First-principles data

Task: estimate the r2SCAN ΔSCF on r2SCAN+rVV10 geometries result for a B atom (bonded to 3 Cl, and to O of the surface) of intact adsorbed BCl3 on AlN(0001) with three OH and one H<sub>2</sub>O per four outermost Al atoms, one on each (adsorption density 1.00 nm⁻²) (remark: its lab check passed, but had no case like this; the slab has an unscreened polarization field; the surface is metastable, as it has a lower form; the slab's own field lowers the top's lines by roughly 0.55 eV against the substrate's; a bond of the surface opens).
Answer: core-level B 1s binding energy (from the vacuum level of the adsorbate-free surface, calibrated to one measured line) 197.53 eV

Q: What does r2SCAN ΔSCF on r2SCAN+rVV10 geometries give for a B atom (in B2H5; bonded to 4 H and B) of the adsorbed product of the step B2H6 → H* + B2H5* (B2H6 dissociates at its B-H bond) on clean Co(0001) (adsorption density 1.19 nm⁻²) (remark: its lab check passed, but had no case like this; the product may have lower forms)?
A: The core-level B 1s binding energy (from the Fermi level, calibrated to one measured line) is 188.61 eV.

Task: estimate the r2SCAN ΔSCF on r2SCAN+rVV10 geometries result for a B atom (in BCl2; bonded to 2 Cl, and to Ge of the surface) of reacted BCl3 (split into BCl2 (on Ge) and Cl (on Si)) on bare Si<sub>0.5</sub>Ge<sub>0.5</sub>(100) slab with surface dimers buckled in a p(2 × 2) pattern (adsorption density 0.82 nm⁻²) (remark: its lab check passed, but had no case like this; one random arrangement of the alloy; other products may be lower; less sure, as electrons probably drifted into a level that the hole pulls down).
Answer: core-level B 1s binding energy (from the vacuum level of the adsorbate-free surface, calibrated to one measured line) 196.17 eV